We ran r2SCAN on monoclinic Bi8O8TeS3 in C2/m, No. 12 and found that its average bond length from S to its 20 closest atoms is 3.544 Å and its average bond length from Te to its 20 closest atoms is 3.588 Å.